defect complex V_O + 2 H near the heterointerface of an amorphous SiO2 film on amorphous InGaZnO4, 0.7 Å into the amorphous InGaZnO4 from interface 2 / HSE06 (remark: one site in one model; a lower structure may be missing; not checked against measurements) / binding energy (positive if bound) relative to 2 free H atoms (charge +2 before and after): 5.18 eV
Cu(111) (clean surface), reaction HfCp(NMe2)3 → C11H22HfN3* + H* (by C-H scission; HfCp(NMe2)3 = (cyclopentadienyl)tris(dimethylamido)hafnium) at a full inhibitor layer of pyridine (bound by pyridine → C5H4N* + ½ H2; 4.7 per nm²), less one molecule per cell,, 1.48 nm² cell, gas at 10 Pa / transition-state theory on optB88-vdW//r²SCAN+rVV10 (remark: not checked against measurements; with estimated vibrations) / Arrhenius activation energy of the reaction from the adsorbed state (250 °C): 1.50 eV / log10 of the rate constant of the reaction from the adsorbed state in s⁻¹ (250 °C): -1.7 / log10 of the reaction probability per collision (250 °C): -11.2
gaseous Ru(EtCp), name: (ethylcyclopentadienyl)ruthenium / ωB97M-V//ωB97X-D3(BJ) / ground-state spin multiplicity: 2
InGaZnO4 in a low-density amorphous state at 5.53 g/cm³, O atom (bonded to 3 Ga; 3.48 Å from the defect) at interstitial H (charge -1; as a hydroxyl; nearest metals In at 2.6 Å, Ga at 2.6 Å, Ga at 3.1 Å, In at 3.3 Å and Ga at 3.4 Å) / r2SCAN (remark: not checked against measurements; a learned potential made the glass; metals trap two of the electrons, and in HSE06 such forms are almost never as stable as charge +1; without the cell's charged background, about 0.2 eV higher per unit of positive charge; with the core hole its sign may differ) / initial-state O 1s binding-energy shift (relative to its element's mean in the defect-free film): 0.64 eV / initial-state O 1s binding-energy shift (relative to the same atom without the defect): -0.23 eV
an isolated pair of neutral N and Sn atoms, lowest electronic state found, head-on collision, by centre-of-mass energy / scalar-relativistic ωB97M-V (remark: not checked against measurements) / distance of closest approach (at 1 eV): 1.511 Å / distance of closest approach (at 3 eV): 1.448 Å / distance of closest approach (at 10 eV): 1.316 Å / distance of closest approach (at 30 eV): 1.133 Å / distance of closest approach (at 100 eV): 0.881 Å / distance of closest approach (at 300 eV): 0.658 Å
amorphous InZnO_x (In/Zn = 5/1), In atom (with a share of the trapped electrons; neighbours O at 2.16, 2.22, 2.26, 2.26 and 2.34 Å; nearest metal Zn at 3.12 Å; 5.85 Å from the defect) at interstitial H (charge -1; as a hydroxyl; nearest metals In at 2.6 Å, In at 2.7 Å, In at 2.8 Å, In at 2.9 Å and In at 2.9 Å) / HSE06 on r²SCAN geometries (remark: such values missed their lab check, which had only other elements; a learned potential made the glass; it may ionize in a larger cell; metals trap two of the electrons, and in HSE06 such forms are almost never as stable as charge +1; includes a lasting rearrangement of the glass) / quadrupole coupling C_Q of ¹¹⁵In: -125 MHz / field-gradient asymmetry η: 0.51
otherwise hydrogen-covered (0001) face of GaN subjected to −1.5% strain parallel to the surface, reaction NH2* + H* → NH3(g) (recombinative desorption) at two neighbouring top atoms (Ga-NH2 and Ga-H), H on three top atoms in four, 1.02 nm² cell / transition-state theory on ωB97M-V//r²SCAN+rVV10 (remark: r2SCAN+rVV10 missed its lab check on barriers; the products lie above the transition state; the surface rearranged as it relaxed) / log10 of the rate constant of crossing the barrier in s⁻¹ (700 °C): 3.9 / log10 of the rate constant of crossing the barrier in s⁻¹ (900 °C): 5.6 / log10 of the rate constant of crossing the barrier in s⁻¹ (1100 °C): 6.8
monoclinic hafnia, Cu incorporated on the Hf sublattice, net spin 2 μB at charge -1 and 1 μB at charge -2, in a metastable form at charge -1 / HSE06 (remark: such values missed their lab check) / effective phonon energy (charge -1, along the -1/-2 configuration coordinate): 27 meV / relaxation energy (charge -2, from the geometry of charge -1): 1.45 eV / Huang Rhys factor (charge -2, from the geometry of charge -1): 43 / effective phonon energy (charge -2, along the -1/-2 configuration coordinate): 29 meV / emission width at 0 K (electron capture at charge -1): 0.57 eV
freestanding (100)-oriented tetragonal Hf0.5Zr0.5O2 (P42/nmc) thin film with a thickness of 8 cation layers, indexed on a 3.6 × 3.6 × 5.2 Å cell, Hf and Zr in alternate planes, with 3 H2O taken up on each face per 37 Å² cell / one-shot HSE06 on r²SCAN+rVV10 orbitals and geometries (remark: not checked against measurements; it may have no barrier to the lower form; some molecules are loosely bound and turn easily; sensitive to the arrangement of H; only metastable; the k-mesh can miss a band edge) / ionisation energy (mean of both faces): 7.29 eV / electron affinity (mean of both faces): 1.38 eV / theoretical band gap (counting any surface states): 5.91 eV
borophosphosilicate glass (Si28B6P4O75, B:P:Si = 3:2:14), reaction Si-O + HF → Si-F + H-O of one molecule with one Si-O bond, mean over 3 typical bonds / PBE0-D3(BJ) on r²SCAN+rVV10 geometries (remark: the same calculation in r2SCAN+rVV10 missed its lab check on reaction energies; the glass is a bond-switching model) / reaction energy (from the free gas and the empty glass, negative if favourable): 0.09 eV
gaseous MnS2, name: manganese disulfide / binary-encounter-Bethe (BEB) theory on Hartree-Fock orbitals with an ωB97M-V threshold (remark: not checked against measurements; its ionization threshold is unsure; Hartree-Fock's electronic state may differ from DFT's; spin-contaminated) / electron-impact ionization rate coefficient (Maxwellian electrons, kT = 2 eV): 4.8e-16 m³/s / electron-impact ionization rate coefficient (Maxwellian electrons, kT = 3 eV): 3.5e-15 m³/s / electron-impact ionization rate coefficient (Maxwellian electrons, kT = 5 eV): 2e-14 m³/s / electron-impact ionization rate coefficient (Maxwellian electrons, kT = 10 eV): 8.9e-14 m³/s
aqueous-phase [MoO2(H2O)4]2+, octahedral, singlet / B3LYP-D4/C-PCM with 12 explicit outer waters / mean bond length from Mo to oxo: 1.696 Å / mean bond length from Mo to water: 2.127 Å / mean number of hydrogen bonds donated to the outer waters: 8 / mean number of hydrogen bonds accepted from the outer waters: 2.5
amorphous In2O3, In atom (bonded to 6 O at 2.14 to 2.32 Å), defect-free, quenched sample 2 / r2SCAN (remark: such values missed their lab check, which had only other elements; a learned potential made the glass; the sign means little, as η is near 1) / quadrupole coupling C_Q of ¹¹⁵In: 109 MHz / field-gradient asymmetry η: 0.91
added oxygen atom in amorphous Ru72B28, in one cell, at the most stable site, with nearby atoms Ru 1.98, Ru 1.98, Ru 2.01, Ru 2.02 Å away, without zero-point energy / PBEsol on rescaled r²SCAN geometries (remark: not checked against measurements; a learned potential made the glass) / solution energy at the most stable site (per atom, from triplet O2 gas): -0.58 eV
Si3Ge (P-4m2) doped with 7.5×10²⁰ cm⁻³ phosphorus (2.08% of the Si sites), ordered alloy, periodic array of neutral dopants, site beside 4 Si, at the undoped r2SCAN lattice, site symmetry -42m, no spin-orbit coupling / TASK on r²SCAN geometries (remark: the same calculation in HSE06 missed its lab check; another form is close in energy, and other methods may prefer it; the sampled k-points may miss some valleys) / Fermi level above the valence band edge: 1.193 eV / optical effective mass of the electrons: 0.444 m_e / unscreened plasma energy: 1.53 eV
clean RuAl(110), N atom (bonded to 2 C and Hf, and to Ru of the surface; one of 2 alike) of intact adsorbed HfCp(NMe2)3, coverage 1.00 per nm² / r²SCAN on r²SCAN+rVV10 geometries (remark: partly dissociated, with a bond stretched by over 18%; at best metastable, as a reacted form is lower) / Bader charge of N (ground state): -1.22 e / Bader charge of N (with the core hole, counting its charge): -1.19 e / adsorbate's gain of Bader electrons with the core hole (which overstates the charge transfer): 0.66
h-boron nitride [P6_3/mmc, hexagonal], Na incorporated on the B sublattice / DD-RSH-CAM / distance from the Na atom to its nearest neighbour, N (charge +1): 2.22 Å / displacement of the Na atom from the lattice site (charge +1): 1.37 Å / distance from the Na atom to its nearest neighbour, N (charge 0): 2.20 Å / displacement of the Na atom from the lattice site (charge 0): 1.31 Å / distance from the Na atom to its nearest neighbour, N (charge -1): 2.18 Å / displacement of the Na atom from the lattice site (charge -1): 1.19 Å
Rh(CH3C(O)CC(CH3)O)(CO)2 adsorbed on the Al/Rh-terminated RhAl(110) surface / rev-vdW-DF2 (remark: this method missed its lab check) / formation energy (against Rh(s), CH4(g), H2O(g) and H2(g)): 7.11 eV
aqueous reaction in which the ClO⁻ anion oxidizes the germanium–silicon bond of the SiGe model cluster Ge(SiH3)(OH)2-SiH3, 3 further explicit waters, etchant at 1 mol/L, multistep oxidation / ωB97M-V/C-PCM//B3LYP-D4 (remark: this method missed its lab check; the change with temperature is unreliable; ωB97M-V's barriers for Ge and SiGe are far above those from measured etch rates) / log10 of the Eyring rate per bond in s⁻¹ (80 °C, 1 mol/L of etchant): 6.2
w-Ga0.75Sc0.25N with mutually compensating cation and nitrogen vacancies (4.17% and 4.17% of the respective sublattices), stress-free, one quasi-random Ga34Sc12N46 cell, single domain / r²SCAN+rVV10 (remark: this method missed its lab check) / piezoelectric constant d33: 6.2 pm/V / piezoelectric constant d31: -4.0 pm/V / piezoelectric constant d15: -8.8 pm/V / piezoelectric constant d33,f of a clamped film (along c): 3.34 pm/V
gaseous GeOF2, name: difluorooxogermanium / binary-encounter-Bethe (BEB) theory on Hartree-Fock orbitals with an ωB97M-V threshold (remark: not checked against measurements) / total electron-impact ionization cross section at 12 eV: 0.00817 Å² / total electron-impact ionization cross section at 15 eV: 0.263 Å² / total electron-impact ionization cross section at 20 eV: 0.992 Å² / total electron-impact ionization cross section at 30 eV: 2.77 Å² / total electron-impact ionization cross section at 50 eV: 4.66 Å² / total electron-impact ionization cross section at 70 eV: 5.43 Å²
pristine C54 TiSi2(001), C atom (in C2H6In; bonded to 3 H and In) of reacted InMe3 (split into C2H6In (on Si and Ti) and CH3 (on Si)), coverage 0.64 per nm² / PBEsol ΔSCF on r²SCAN+rVV10 geometries (remark: not checked against measurements; the thin slab distorts; the surface is metastable, as it has a lower form; other products may be lower) / core-level C 1s binding-energy shift (relative to C bonded to 3 H and In in gaseous InMe3, after adding the adsorbate-free surface's work function): -1.45 eV
MeNH2 adsorbed on TiN(111), with a full layer of NH in the places of the next N, coverage 1.08 per nm², intact / r²SCAN+rVV10 (remark: not checked against measurements; an idealized termination) / adsorption energy (negative if bound): -0.33 eV
the gas-phase reaction SeH(iPr) → SeH + iPr / a collision-limit estimate on ωB97M(2)//PBE0-D3(BJ) (remark: not checked against measurements) / log10 of an upper bound on the high-pressure rate constant in s⁻¹ (200 °C): -10.9 / log10 of an upper bound on the high-pressure rate constant in s⁻¹ (300 °C): -5.9 / log10 of an upper bound on the high-pressure rate constant in s⁻¹ (400 °C): -2.4
gas-phase fragmentation [SnF2(NH2)]⁺ → [SnF2]⁺ + NH2 / ωB97M-V//ωB97X-D3(BJ) (remark: not checked against measurements; a structure keeps a stray imaginary mode) / dissociation energy at 0 K: 3.30 eV
gas-phase reaction Si(CH3)3(OH) → Si(CH2)(CH3)2(OH) + H / CCSD(T)//PBE0-D3(BJ) (remark: not checked against measurements) / reaction enthalpy at 298 K: 421.8 kJ/mol
cobalt disilicide [Fm-3m, cubic], random substitution of cobalt by silicon, 5.8 per 100 lattice sites, or 17% of the Co sites / PBEsol / shortest distance from Co to the nearest Co: 3.72 Å / shortest distance from Co to the nearest Si: 2.20 Å / shortest distance from Si to the nearest Si: 2.39 Å
polar dissociation of an isolated AlF(OH)2 molecule to AlF(OH)⁺ and OH⁻ by electron impact / PBE0-D3(BJ)//ωB97X-D3(BJ) (remark: not checked against measurements) / thermochemical threshold energy at 0 K: 11.72 eV
non-crystalline In–Ga–Zn oxide with [In]:[Ga]:[Zn] = 10:1:1, O atom (bonded to 2 In and 1 Zn at 1.93 to 2.08 Å), defect-free, quenched sample 4 / HSE06 on r²SCAN geometries (remark: such values missed their lab check; a learned potential made the glass) / quadrupole coupling C_Q of ¹⁷O: 5.08 MHz
N(ads) on the Ir (111) facet, the most weakly bound atom of an adsorbed layer of 10.3 N atoms/nm² (6 per cell), with the others left on the surface, most stable site / rev-vdW-DF2 (remark: metastable, as a structure with two adatoms bonded lies lower) / largest displacement of a host atom (in the cell, from all its N atoms together): 0.20 Å / strain energy of the host lattice (in the cell, from all its N atoms together): 0.98 eV
Ba5Sn3 [I4/mcm], r2SCAN structure / r²SCAN + spin-orbit coupling (remark: its Fermi surface is small, so slight doping could change this greatly) / mean Fermi velocity: 2.55 ×10⁵ m/s
amorphous Al2O3 with 7.2 OH per 100 Å² of surface, reaction [C2H5O]* + MoOCl4 → Cl* + [C2H5O]MoOCl3 at a full inhibitor layer of ethanol (bound by EtOH + OH* → C2H5O* + H2O; 5.4 per nm²), less one molecule per cell,, 1.11 nm² cell, gas at 10 Pa / transition-state theory on optB88-vdW//r²SCAN+rVV10 (remark: not checked against measurements; in the adsorbed product the ligand only bridges to the surface; one patch of a glass that a learned potential made; the slab has a lower form; with estimated vibrations) / Arrhenius activation energy of desorption of the gaseous product (400 °C): 1.25 eV / log10 of the rate constant of desorption of the gaseous product in s⁻¹ (400 °C): 9.5